Computed values

With ωB97M-V//ωB97X-D3(BJ), we obtain for gaseous MoCp(OMe)⁺ (cation of: (cyclopentadienyl)(methoxo)molybdenum) a multiplicity of the electronic ground state of 4.
With r2SCAN+rVV10, we obtain for an Cu(110) substrate with a pseudomorphic Ir coating (1 monolayer) a Φ of 5.55 eV, a shortest adlayer–Cu(substrate) interatomic distance, first adlayer of 2.54 Å, a mean Bader charge per first-layer atom of -0.28 e, an abs(μ_spin) per atom (Hirshfeld, top layer) of 0.00 μ_B and a top-layer εd relative to EF of -1.87 eV.
With ωB97X-D3(BJ), we obtain for the reactant complex of the gas-phase ligand exchange RuCl4 + SiH3N(CH3)2 → Ru(N(CH3)2)Cl3 + SiH3Cl (singlet) a separation of the silicon and chlorine atoms between which the reaction forms a bond of 3.13 Å and a Mayer bond index of the Si-Cl bond that the reaction creates of 0.06.
With transition-state theory on r2SCAN+rVV10, we obtain for the reaction [C11H19O2]* + Hf(NMe2)4 → NMe2* + [C11H19O2]Hf(NMe2)3* (Hf(NMe2)4 = tetrakis(dimethylamido)hafnium) at a full inhibitor layer of 2,2,6,6-tetramethyl-3,5-heptanedione (enol) (bound by Hthd + OH* → C11H19O2* + H2O; 1.4 per nm²), less one molecule per cell, on a-SiO₂ slab with 4.1 surface OH per nm² (1.45 nm² cell, gas at 10 Pa) (remark: not checked against measurements; from a constrained structure, not a true saddle; one patch of a glass that a learned potential made; the product can fall back, so it assumes a further step that takes 1 s; the slab has a lower form; with estimated vibrations) a common logarithm of the net per-site reaction rate in s⁻¹ at 150 °C, competition from other reactions ignored of -28.6, a common logarithm of the net per-site reaction rate in s⁻¹ at 250 °C, competition from other reactions ignored of -26.6 and a common logarithm of the net per-site reaction rate in s⁻¹ at 350 °C, competition from other reactions ignored of -25.3.
Calculations on one Ag atom on free-standing graphene with a six-atom hole (one ring) whose 6 rim atoms each carry one F with rev-vdW-DF2 on r2SCAN+rVV10 geometries (remark: the same calculation in r2SCAN+rVV10 missed its lab check) yield a binding energy at the global-minimum site with respect to the free atom, positive if bound of 0.14 eV, a penetration transition-state energy vs. free atom of 1.79 eV, an energy change from an adatom on the pristine sheet to the most stable site of 0.02 eV and a relative energy of the pass-through transition state (zero: adatom on pristine sheet) of 1.96 eV.
Calculations on the aqueous species Cd(NO₃)(H₂O)₅⁺ (distorted pentagonal bipyramidal, singlet, ligand bound by 2 O; ligand, in any protonation state: nitrate) with B3LYP-D4/C-PCM with no outer waters yield a highest ν_harm of 3831 1/cm.
With optB88-vdW//rev-vdW-DF2, we obtain for CH2CHCCH adsorbed on Mo/N-terminated β-Mo2N(001) (remark: the same calculation in rev-vdW-DF2 missed its lab check on binding energies; the program warned about an electronic state) a ΔG_ads (harmonic approximation, 200 °C, 10 Pa) of -2.07 eV, a ΔG_ads (harmonic approximation, 300 °C, 10 Pa) of -1.77 eV and a ΔG_ads (harmonic approximation, 400 °C, 10 Pa) of -1.47 eV.
Calculations on gaseous AsH2(CF3)⁻ (doublet, anion of: (trifluoromethyl)arsine) with ωB97X-D3(BJ) (remark: the ion is at best metastable) yield a zero-point vibrational energy of 0.695 eV, a smallest harmonic wavenumber of 54 1/cm and a maximum harmonic wavenumber ν̃_max of 2214 1/cm.
With PBEsol on rescaled r2SCAN geometries, we obtain for H trapped at a vacancy of Mo in MoC (P-6m2) (remark: not checked against measurements) a log10 of the vacancy concentration per host atom required to trap 50% of the H at 100 °C of -14.3, a log10 of the vacancy concentration per host atom required to trap 50% of the H at 400 °C of -8.4 and a log10 of the vacancy concentration per host atom required to trap 50% of the H at 800 °C of -5.7.
Calculations on IrAl (CsCl prototype), Σ5 (310)[001] symmetric tilt GB, Cu on Ir site (one solute atom per 0.85 nm²) with r²SCAN (remark: not checked against measurements) yield a ΔW_sep per solute atom (Rice-Wang), as-cleaved solute site, negative for embrittlement of -0.14 eV, a change in ideal work of separation per area, solute remaining where cleavage leaves it of -0.03 J/m² and an energy to transfer the solute from a substitutional site in bulk IrAl to the free-surface site where cleavage leaves it of -0.58 eV.
With PBE0-D4//rev-vdW-DF2, we obtain for solid In3(C2H6Sb)3(Me)6 (C2H6Sb has SMILES [CH3][Sb-][CH3]) (molecular crystal, space group P21/c, 4 formula units per primitive cell) (remark: the same calculation in rev-vdW-DF2 missed its lab check on differences between like compounds; melting and decomposition are ignored; this method overstates metal-organics' vapor pressures, on average over tenfold; a very soft mode may overstate the entropy and pressure) a log10 vapour pressure (Pa) at 25 °C of -2.0, a log10 vapour pressure (Pa) at 50 °C of -0.1, a log10 vapour pressure (Pa) at 100 °C of 3.0, a log10 vapour pressure (Pa) at 150 °C of 5.4 and a T_sub(P_vap = 1 Torr) of 357 K.
With optB88-vdW//rev-vdW-DF2, we obtain for the reaction NiCp(NO)* → Ni(NO)* + (Cp)* on Ni-terminated δ-Ni2Si(100) (axes b < a < c) (remark: the same calculation in rev-vdW-DF2 missed its lab check) an ETS − EIS, with the adsorbed reactant as initial state of 1.05 eV and a transition-state energy referenced to the vapour-phase reactant of -1.82 eV.
Calculations on an Ag_{Sn} center in α-OSn with r2SCAN+rVV10 yield a Bader charge on Ag for defect charge state q = -1 of 0.44 e.
Calculations on ZrO₂ (polar orthorhombic Pca2₁) doped with Y on 6.25% of the cation sublattice and charge-balanced by vacancies on 1.56% of O sites ((001) film at +1% biaxial strain, one quasi-random Zr30Y2O63 cell, uniform polarization reversal through the tetragonal structure) with HSE06 on r2SCAN+rVV10 geometries (remark: the tetragonal structure is no minimum here, so the path may pass by others) yield a theoretical energy band gap (at the transition state) of 5.17 eV.
With HSE06 on r2SCAN geometries, we obtain for a Zn atom (neighbours O at 1.91, 1.99 and 1.99 Å; nearest metal Zn at 2.79 Å; 2.22 Å from the defect) at an O vacancy (charge +1; the missing O was bonded to 3 In and 1 Zn; nearest metals In at 1.9 Å, Zn at 2.2 Å, In at 2.5 Å, In at 2.8 Å and In at 2.9 Å) in amorphous InGaZnO4 of low density (5.53 g/cm³) (remark: a learned potential made the glass; this form is never the stable one in HSE06) a s contribution to the local spin moment in the PAW sphere of 0.040 electrons, a p-orbital spin population in the atom's PAW sphere of 0.043 electrons and a local d spin magnetization in the PAW sphere of 0.014 electrons.
Calculations on tricarbonyl(trimethylenemethane)ruthenium adsorbed on a full inhibitor layer of thiophene (bound by thiophene → C4H3S* + ½ H2; 3.9 per nm²), less one molecule per cell, on bare TiN(100) surface (1.78 nm² cell, gas at 10 Pa) with transition-state theory on r2SCAN+rVV10 (remark: not checked against measurements; with estimated vibrations) yield a log10 of the equilibrium fractional coverage by the intact molecule at 250 °C, ignoring reactions of -1.5.
Calculations on SiMeCl3 adsorbed on Si(100)-(2×1), with one OH and one H on each dimer, and every OH on the same side of the row (coverage 0.85 per nm², intact) with r2SCAN+rVV10 (remark: the clean slab may have lower forms) yield an adsorption-induced deformation energy of the surface of 0.01 eV, an E(adsorbate in adsorbed geometry) − E(relaxed free adsorbate) of 0.01 eV, an adsorbate-surface interaction energy relative to the deformed fragments of -0.44 eV and an Ec^nl contribution to E_ads of -0.24 eV.
Calculations on an O atom (bonded to 2 Ga and 2 Zn; 3.46 Å from the defect) at an O vacancy holding two H (charge +2; as one H on metal and a hydroxyl; the missing O was bonded to 2 In and 1 Ga; nearest metals Ga at 1.9 Å, In at 2.1 Å, In at 2.2 Å, Ga at 3.2 Å and Ga at 3.2 Å) in amorphous multicomponent oxide with In, Ga and Zn cations in a mole ratio of 1:3:2 with HSE06 on r2SCAN geometries (remark: such values missed their lab check; a learned potential made the glass) yield a ¹⁷O quadrupole coupling C_Q (eQV_zz/h) of -2.04 MHz.
Calculations on the reaction MoOF3* + H2 → MoHOF2* + HF on a-Si₃N₄ (4.3 NH₂/nm², 4.3 NH/nm²) after the reaction N-H* + MoOF₄ → N-MoOF₃* + HF (1.16 nm² cell) with optB88-vdW//r2SCAN+rVV10 (remark: not checked against measurements; its edge-sharing tetrahedra may be unusually reactive; one patch of a glass that a learned potential made; the slab has a lower form) yield an energy change of reaction from isolated reactants to adsorbed products of 0.75 eV, a net reaction energy with reactants and products at infinite separation of 1.25 eV and a reaction energy for desorption of the gaseous product of 0.50 eV.
Calculations on an Iᵢ center in Al₂Cu (I4/mcm) (under 1 bar of I2, if no compound forms) with r2SCAN+rVV10 on rescaled r2SCAN geometries (remark: not checked against measurements; the small cell strains the interstitial, raising its energy) yield a log10 of the equilibrium concentration of dissolved I in atoms per host atom at 100 °C of -64.7, a log10 of the equilibrium concentration of dissolved I in atoms per host atom at 400 °C of -37.7 and a log10 of the equilibrium concentration of dissolved I in atoms per host atom at 800 °C of -25.2.
With PBEsol ΔSCF on r2SCAN+rVV10 geometries, we obtain for an N atom (bonded to O, and to 3 Mo of the surface) of intact adsorbed NO on bare Mo(110) (coverage 0.89 per nm²) (remark: not checked against measurements) a shift in N 1s core ionisation energy (binding energy plus adsorbate-free surface work function) relative to nitrogen attached to 3 H in NH₃ gas of -2.44 eV.
With r2SCAN+rVV10, we obtain for the reaction C2H2(g) → C2H2* (addition to dangling bonds; one C atom bonds to each site) at two neighbouring top atoms (bare C and bare C) on otherwise H-saturated 4H-SiC(0001̄) (0.98 nm² cell) a ΔE_ZPE of adsorption, prior to reaction of 0.02 eV and a change in the product's energy relative to the separated reactants on including ZPE of 0.19 eV.
With ωB97M-V//PBE0-D3(BJ), we obtain for the gas-phase reaction GeBr3 → GeBr2 + Br a DH_298 (bond dissociation enthalpy) of 132.3 kJ mol⁻¹, a free energy change ΔG for the reaction at 298 K, 1 bar of 95 kJ mol⁻¹, a free energy change ΔG for the reaction at 500 K, 1 bar of 68 kJ mol⁻¹ and a free energy change ΔG for the reaction at 700 K, 1 bar of 42 kJ mol⁻¹.
With optB88-vdW//rev-vdW-DF2, we obtain for the reaction Al(C2H5)3* + RhF6* → Al(C2H5)3F* + RhF5* on Al/Rh-terminated RhAl(110) (remark: the same calculation in rev-vdW-DF2 missed its lab check; a lower minimum lies just before the saddle; the saddle is mainly another motion than the bond's breaking; further bonds break past the saddle; the top lies below the separated reactants or products) a barrier height from the separately adsorbed reactants of -1.08 eV.